First-principles data

We ran PBEsol on Al2CuPt2Ti (P2/m, monoclinic) and found that its lowest Γ-point phonon frequency excluding acoustic modes (imaginary reported as negative) is 39.20 1/cm.
When the (100) face of Mn2V6Ti (C2/m, monoclinic) (17.6 Å thin film) is calculated with r2SCAN, the mean distance to the closest neighbouring atom is 2.438 Å, the film thickness t from the outermost nuclear positions is 16.31 Å and the minimum interatomic distance is 2.224 Å.
We ran r2SCAN on a neutral vanadium-on-Nb antisite defect (site 1 of 2) in V3Nb2TiN6 (P1, triclinic) (36-atom simulation cell) and found that its density of electronic states g(E) within roughly 0.4 eV on either side of the Fermi level is 0.557 states/eV per atom.
When Ag substituting for Bi in Ba2BiTaO6 (R-3) (1 in 4) is calculated with BLYP (remark: doubtful: it includes the strain energy of another functional's geometry), the substitution energy E_sub is 3.21 eV.
We ran PBEsol+D3 on a sheet of CuSO4 (P21/m) (1 layer) (remark: not the ground state) and found that its total magnetic moment per atom is 0.00 Bohr magnetons per atom.
We ran r2SCAN on AuNbTi (P4/nmm, tetragonal) and found that its mean atomic volume is 17.2 Å^3/atom.
We ran r2SCAN+rVV10 on Cr substituting for Si in SiO2 (P6322) (1 in 12) and found that its substitution energy E_sub is 3.89 eV.
We ran r2SCAN on NbTiCAs (P6_3mc, hexagonal) and found that its a-axis length is 3.277 Å and its unit-cell parameter c is 11.86 Å.
We ran r2SCAN on a neutral Ge interstitial in La6GeAs3S2 (P-1) (36-atom cell, from the pure elements) and found that its formation energy E_f is 1.58 eV.
We ran PBEsol on Co2Pd2Ni (R3m) and found that its bulk modulus K is 219 GPa.
We ran r2SCAN on S(O) in RhMgSr2O6 (R-3, rhombohedral) (substituted fraction x = 1/18) (remark: not the ground state) and found that its substitution energy E_sub is 2.85 eV.
We ran HSE06@PBE on the (010) face of MoNaO3F (P2_1/m, monoclinic) (7.4 Å thin film) and found that its electron affinity (EA) is 4.21 eV.
We ran HSE06 on BaGeP2 (I-42d, tetragonal) and found that its calculated lowest direct bandgap is 1.475 eV.
When AlCu6Ti3 (Amm2, orthorhombic) is calculated with GAM, the density of electronic states g(E) within roughly 0.4 eV on either side of the Fermi level is 0.701 states/eV per atom, the spin polarization near the Fermi level is 0.25 % and the largest local magnetic moment (spin contribution) is 0.329 Bohr magnetons.
When CdBeSe2 (Pna2_1, orthorhombic) is calculated with r2SCAN, the electron effective mass is 0.19 m0.
We ran r2SCAN on neutral V(Bi) (site 2 of 2) in Y5SbBi4 (Immm, orthorhombic) (30-atom simulation cell) and found that its density of electronic states g(E) within roughly 0.4 eV on either side of the Fermi level is 0.222 states/eV per atom.
When a vanadium-on-Ti substitution in Al2Cu2NiPtTi2 (P-4m2, tetragonal) (substituted fraction x = 1/8) is calculated with PBEsol, the substitution energy E_sub is 1.00 eV.
We ran HISS on Ag(Au) in AuLa2 (Pnma, orthorhombic) (substituted fraction x = 1/8) and found that its density of electronic states g(E) within roughly 0.4 eV on either side of the Fermi level is 0.722 states/eV per atom.
When CrGaS3 (Cmc21) is calculated with vdW-DF2, the total magnetic moment per atom is 0.60 Bohr magnetons per atom.
When neutral V(Ta) in MoW2Ta (Imm2, orthorhombic) (supercell size: 36 atoms, reference: pure elements) is calculated with r2SCAN+SOC (remark: doubtful: it includes the strain energy of another functional's geometry), the formation energy E_f is 4.87 eV.
We ran r2SCAN on neutral V(Al) (site 5 of 6) in Al6GaSb7 (R3m, rhombohedral) (42-atom simulation cell) and found that its average outward movement of the atoms coordinating the defect site is -0.197 Å and its maximum host-atom displacement Δr_max is 0.205 Å.
When Bi(Ge) (9-fold site) in Pt5Ta4Ge5 (P1, triclinic) (substituted fraction x = 1/10) is calculated with SevenNet-l3i5+D3(BJ) (machine-learned potential), the substitution energy E_sub is 1.67 eV.
We ran HSE06 on ZnSr2PAs (Cmc2_1, orthorhombic) and found that its mean atomic volume is 26.4 Å^3/atom.
We ran PBEsol on As substituting for Sn (site 2 of 2) in ScRu4Sn3 (I4/mmm) (1 in 12) and found that its density of electronic states g(E) within roughly 0.4 eV on either side of the Fermi level is 0.283 states/eV per atom.